Computed values

At the LDA level, Li3TaSe2Te2 (No. 35) shows a calculated VBM–CBM gap of 1.99 eV. According to MN15-L, FeTaO4 (No. 119) (-3.6% biaxial strain parallel to (001)) has a calculated VBM–CBM gap of 2.55 eV. According to optB86b-vdW, Mg2HgZn2O5 (No. 160) (3 GPa) (remark: doubtful: the gap is so narrow that the bands may be crossed or inverted) has a calculated VBM–CBM gap of 0.06 eV. According to HSE, Co3NiSi8 (No. 221) has a calculated VBM–CBM gap of 0.00 eV. At the M06-HF level, Zn6S5Se (No. 21) shows a calculated VBM–CBM gap of 8.21 eV. At the MVS level, NbW (No. 227) (-1% axial strain in the [001] direction) shows a calculated VBM–CBM gap of 0.00 eV. According to HLE17, Ac2SeSBr2 (P-4m2) (+1.5% biaxial strain in the (001) plane, other dimensions held) has a calculated VBM–CBM gap of 3.85 eV. At the HSE level, CoSi (No. 62) (-0.5% axial strain in the [010] direction) shows a calculated VBM–CBM gap of 0.00 eV.